First-principles data

| compound | space group | system | method | result |
|---|---|---|---|---|
| GaInO4Zn | P2/m, no. 10 | V_Ga–Al_Ga pair, row-ordered Ga/Zn, charge state -3 | r2SCAN meta-GGA | Zn Bader charge (one atom, 4.3 Å from the defect center) 1.32 e |
| zincite (OZn) | - | Si_Zn–Li_Zn pair, net charge +1 e | r2SCAN meta-GGA | mean QTAIM charge q(Zn) of 2 atoms 3.6 Å from the centre of the defect 1.27 e; mean QTAIM charge q(Zn) of 2 atoms 4.2 Å from the centre of the defect 1.27 e; mean QTAIM charge q(Zn) of 2 atoms 4.3 Å from the centre of the defect 1.28 e; mean QTAIM charge q(Zn) of 2 atoms 4.6 Å from the centre of the defect 1.27 e |